First-principles data

At the PBEsol level, the [001] step on the (110) surface of cubic NiAl (Pm-3m, No. 221) (unreconstructed, one layer high, from the vicinal (430) surface with terraces 14.2 Å wide, second lowest-energy edge termination in PBEsol at midway chemical potentials, whose least coordinated atom is Ni with 8 neighbours, with 0.5 fewer Al atoms per period than the crystal and its terraces would have, mean over the Ni atoms with 10 neighbours within 2.98 Å) shows an outward displacement from the bulk position normal to the vicinal surface of -0.12 Å, a mean bond strain with respect to the bulk crystal of -1.4 % and a centre of the occupied d band (ε_d − E_F) of -1.97 eV. At the PBEsol level, a surface step running in the [010] direction on the (100) facet with aluminum termination of cubic RuAl (Pm-3m, No. 221) (unreconstructed, one layer high, from the vicinal (301) surface with terraces 8.9 Å wide, lowest-energy edge termination in PBEsol at midway chemical potentials, whose least coordinated atom is Al with 6 neighbours, with 0.5 more Al atoms per period than the crystal and its terraces would have, mean over the Ru atoms with 13 neighbours within 3.09 Å) shows an outward displacement from the bulk position normal to the vicinal surface of 0.04 Å, a mean bond strain with respect to the bulk crystal of -0.5 % and a centre of the occupied d band (ε_d − E_F) of -2.34 eV.